First-principles data

1. F segregated at the Σ5 (210)[001] symmetric tilt grain boundary in bcc Mo, one solute atom per 0.89 nm²: RPBE (remark: the same calculation in r2SCAN missed its lab check) E_seg at the most favorable segregation site, relative to a substitutional site in bulk Mo (negative if bound) -2.45 eV
2. Cl at the coincidence interface of Mo(110) with Ti-terminated TiN(111), substituting on the most compressed Mo site, one solute atom per 0.98 nm², matched at 14:13 surface cells, rotated by 0.8°, TiN strained by 0.2% and -2.7%: r²SCAN (remark: not checked against measurements; an idealized interface, with no sites tried inside the TiN) E_seg relative to a substitutional site in bulk Mo (negative if bound) -0.16 eV